r2SCAN+rVV10 run on Bi2Sn3S6 (C2/m) finished: d_NN(Sn–S) = 2.61 Å, d_NN(Bi–S) = 2.66 Å
r²SCAN run on Na2BeGeSe4 (I-4) finished: d_NN(Be–Se) = 2.24 Å, d_NN(Ge–Se) = 2.37 Å, d_NN(Na–Se) = 2.88 Å
r2SCAN+rVV10 run on orthorhombic Li3NbSe4 (Pmn21, #31) finished: d_NN(Nb–Se) = 2.40 Å, d_NN(Li–Se) = 2.55 Å
r²SCAN run on ScAlB3 (Cmcm) finished: first-neighbor distance r(B–B) = 1.80 Å, d_NN(Al–B) = 2.20 Å, d_NN(Sc–B) = 2.50 Å
r²SCAN run on SrCa3Au (P21/m) finished: d_NN(Ca–Au) = 2.96 Å, d_NN(Sr–Au) = 3.32 Å
r2SCAN+rVV10 run on beta-Tl2TeO3 finished: d_NN(Te–O) = 1.88 Å, d_NN(Tl–O) = 2.48 Å
r²SCAN run on SrPtPuO6 (P-31c) finished: d_NN(Pt–O) = 2.01 Å, d_NN(Pu–O) = 2.08 Å, d_NN(Sr–O) = 2.51 Å
r²SCAN run on Pd2RhS2 (Ibam) finished: d_NN(Pd–S) = 2.32 Å, d_NN(Rh–S) = 2.34 Å